Computed values

Calculations on surface-bound SiH3F on silicon-terminated Mo3Si(110) with rev-vdW-DF2 yield a shortest bond from adsorbate Si to surface Mo of 2.62 Å, a shortest bond from adsorbate Si to surface Si of 2.70 Å, a shortest bond from adsorbate H to surface Mo of 1.81 Å, a F-Si bond length within the adsorbate of 1.63 Å and a longest Si-H bond length within the adsorbate of 1.70 Å.
Calculations on SiH2Cl adsorbed on the Mo(110) surface with rev-vdW-DF2 (remark: some starts fell apart, so it may be short-lived) yield a shortest bond from adsorbate Si to surface Mo of 2.50 Å, a shortest bond from adsorbate H to surface Mo of 1.86 Å, a Si-H bond length within the adsorbate of 1.74 Å and a Si-Cl bond length within the adsorbate of 2.07 Å.